Simulation summary

With OFR2, we obtain for TiCu5 (F-43m) a volume of 12.3 Å³ per atom. Calculations on Ag6Au intermetallic (Fmmm, No. 69) with DFT-PBEsol yield a volume of 16.6 Å³ per atom.